NaBa4Ta3O12 (Im-3m), +4.5% shear strain between [110] and [001]
functional: HSEsol+SOC
remark: doubtful: the result may have an error that comes from the set-up or the analysis
electron band mass: 0.74 m₀

Y2GaAlN4 (C2/m), +1% uniaxial strain along [010]
functional: TASK
remark: doubtful
electron band mass: 0.39 m₀